First-principles data

DFT (r2SCAN) gives S on Ge's site next to Sb on Ge's site in diamond-cubic Ge (Fd-3m) (in its lowest form at each charge) an Ω_rel for q = +1 with E_F at the valence-band maximum of 13.2 Å3, a charge-state +1 relaxation volume, Fermi level pinned to the conduction band edge of 20.6 Å3, a slope of defect formation energy vs. (001) biaxial tensile strain, charge state +1, Fermi level at VBM of -77 meV/%, a strain sensitivity of the defect formation energy under [110] uniaxial tensile stress, signed minimum over orientations (q = +1, Fermi level at VBM) of -77 meV/% and a formation energy change per unit tensile strain under [110] uniaxial stress, highest value over orientations, q = +1, E_F at the valence band maximum of 2 meV/%.
r²SCAN+rVV10 predicts that the reaction La* + 3 Htfac(g) → La vacancy holding 3 H + La(tfac)3(g) (tfac = trifluoroacetylacetonate) at a top La atom (originally bonded to 6 O) on pristine (0001) facet of h-La2O3 (1.20 nm² surface cell) (remark: this method missed its lab check on which materials etch) has a net reaction energy per atom removed of -2.02 eV.
hybrid DFT (HSE06) predicts that the Zr-Si pair (ZrHf–SiHf) in ferroelectric orthorhombic HfO2 (charge -1, spin 1/2, about C1 symmetry, nucleus: Zr with 7 O at 2.06 to 2.26 Å, part of the defect, 3.26 Å from the atom with the most spin) (remark: the electron may be partly the host's own; the isotropic part lacks core polarization) has a ⁹¹Zr anisotropic hyperfine coupling constant b (A∥ = a + 2b) of 0.14 MHz.
r²SCAN+rVV10 gives the reaction NH2(surface) + 1/2 F2(g) → F(surface) + 1/2 N2(g) + H2(g) on α-cristobalite SiO2(101), reconstructed and bearing NH2, with 3.7 NH2 nm⁻² replaced by F (1.63 nm² surface cell) (remark: not checked against measurements; the surface is metastable, as it has a lower form) a cumulative average reaction energy up to this coverage, starting from zero of -2.65 eV.
r²SCAN-D4//rev-vdW-DF2 predicts that solid Al2(NHtBu)2(NMe2)4 (P21/c phase, molecular solid, 2 formula units in each primitive cell) (remark: the same calculation in rev-vdW-DF2 missed its lab check on differences between like compounds; melting and decomposition are ignored; this method overstates metal-organics' vapor pressures, on average over tenfold) has a log₁₀[p_vap(25 °C)/Pa] of -2.9, a log₁₀[p_vap(125 °C)/Pa] of 2.3, a log₁₀[p_vap(175 °C)/Pa] of 4.0, a log₁₀[p_vap(225 °C)/Pa] of 5.3 and a subl. temp. (VP = 1 mmHg) of 394 K.
DD-PBE0 on HSE06 geometries gives the Ga-Ga pair (GaAl–GaAl) in α-Al2O3 (#167) (charge -1, spin 1/2, about C1 symmetry, nucleus: O with 3 Al at 1.81 to 1.92 Å and 1 Ga at 1.98 Å, 1.98 Å from the atom with the most spin) (remark: this charge is never the stable one) an isotropic ¹⁷O HFCC of -164 MHz, a ¹⁷O dipolar hyperfine coupling T (A∥ = a_iso + 2T) of -15.5 MHz, a ¹⁷O NQCC of 1.93 MHz and an integrated spin magnetization in the atom's Voronoi volume of 0.102 electrons.
r²SCAN+rVV10 predicts that the etch step *Co + *F → CoF(g) (the Co is an adatom, and takes F from the terrace) on Co(0001) with a terrace F coverage of 1.2 nm⁻² (0.84 nm² surface cell) has a net Bader charge on the reacting F atom at the saddle point of -0.75 e.
HSE06-D3(BJ)//r²SCAN+rVV10 gives the etch step (*Si)3Si(OH) + HCl(g) → (*Si)2SiCl(OH) + *SiH (HCl breaking the Si-Si back bond) on OH-functionalized silicon (111) with a single Si-OH bond at each outermost atom (1.15 nm² surface cell) (remark: not checked against measurements) a ΔE (separated reactants → product) of -0.09 eV and a relative energy of the product at the best site found (separated reactants as zero) of -0.32 eV.
harmonic transition-state theory on optB88-vdW//rev-vdW-DF2 gives the dissociation of adsorbed Si3H8 into adsorbed SiH3SiHSiH3 and H on the Si-terminated C54-TiSi2(111) surface precovered with 3.7 N(CH3)2/nm² (surface cell area 1.36 nm²) (remark: the same calculation in rev-vdW-DF2 missed its lab check on clean surfaces' barriers; an adsorbed state may be short-lived; it may split as it lands; the layer rearranges into a higher form than its reference, and a lower one may exist) a log10 of the forward rate constant in s⁻¹ at 200 °C of 4.4, a log10 of the forward rate constant in s⁻¹ at 300 °C of 5.5 and a log10 of the forward rate constant in s⁻¹ at 400 °C of 6.3.
hybrid DFT (HSE06) predicts that Al on Sb's site in orthorhombic Sb2Se3 (Pnma) (on the 4c site with 5 Se neighbours at a mean 2.84 Å, with the pure elements as reservoirs) (remark: not checked against measurements) has a formation energy ΔE_f with the Fermi level at the center of the bandgap of -1.35 eV, a most stable charge state with the Fermi level at midgap of 0.00 e and a formation energy (charge 0, Fermi level at VBM) of -1.35 eV.
BEEF-vdW on rev-vdW-DF2 geometries predicts that an ordered monolayer of the thiol C10H5F17S (R-SH → RS* + H*, R = 1H,1H,2H,2H-perfluorodecyl, H* on a surface anion) on bare MgO(100) surface (2.84 molecules/nm², 1 per cell) (remark: not checked against measurements; protons moved, so the layer isn't quite the equation's product) has a per-molecule reaction energy ΔE_r (from the uncoated surface and gaseous reactant, ΔE_r < 0 favorable) of -1.16 eV.
RPBE ΔSCF on r²SCAN+rVV10 geometries gives a C atom (in C4H11NSi; bonded to 2 H, N and C) of reacted SiH3(NEt2) (split into C4H11NSi (on Mo) and 2 × H (on Mo)) on adsorbate-free Mo (110) facet (at a coverage of 0.89/nm²) (remark: not checked against measurements; other products may be lower) a core-level C 1s binding-energy shift (relative to C bonded to 2 H, N and C in gaseous SiH3(NEt2), after adding the adsorbate-free surface's work function) of -1.04 eV.